Calculated properties

| Compound | Symmetry | System | Theory | Remark | Result |
|---|---|---|---|---|---|
| Ba2GaBi5 | I4mm | neutral point defect N(i), 32-atom cell | DFT-PBEsol | - | largest shift of a host atom 1.135 Å |
| Cu4ZnCdSn2S8 | C2 | - | DFT-r2SCAN | - | energy of formation -0.55 eV/atom |
| Si4C3Ge | Amm2 | neutral point defect V(Ge), 32-atom cell | DFT-PBEsol | - | density of states within about 0.4 eV of the Fermi level 0.125 states/eV per atom |
| K3PtH5 | P4/mbm | Fe substituting for Pt, 1 in 4 | SCAN | - | net spin moment of the cell 2 μB; largest spin moment on one atom 1.956 μB |
| MgFe6Ge4 | R-3m | - | MACE-MPA-0 (machine-learned potential) | without LO-TO splitting | top optical phonon 324 cm-1 |
| Hf3Pd5 | P4/mmm | - | DFT-PBEsol | without LO-TO splitting | top optical phonon 186 cm-1 |
| Hf4ZrS5Se5 | P3m1 | point defect Te(S) (site 2 of 5), 1 in 15 | rVV10 | - | substitution energy 1.45 eV |
| rhombohedral barium bismuthate | - | point defect Re(Bi) (site 1 of 2), 1 in 6 | DFT-HSE06 | doubtful | theoretical widest gap near the Fermi level 1.996 eV; theoretical gap between filled and empty levels 1.996 eV |